DFT results

tetragonal AgSn₂ (space group I4/mmm) by DFT (r2SCAN) -> (ρλ)_max (worst transport axis) 14.4 ×10⁻¹⁶ Ω m²
Ta8N (space group P42/mnm) by DFT (r2SCAN) -> shortest Ta–N bond length 2.06 Å, Ta–Ta nearest-neighbor distance 2.78 Å
C5H4AgF3N2O3S (space group C2/c) by r²SCAN+rVV10 shifted to the HSE06 gap -> direct absorption edge (α = 1 μm⁻¹) 3.19 eV, calculated absorption threshold measured from the band-gap energy 0.09 eV, direct absorption edge (α = 10 μm⁻¹) 5.09 eV, direct absorption coefficient at 589 nm 0.00 per μm, ideal solar cell efficiency η (thickness L = 0.5 μm, direct absorption) 1.5 %
orthorhombic Na₂RaCl₄ (space group Cmcm) by r²SCAN+rVV10 -> volume per atom 26 A^3/atom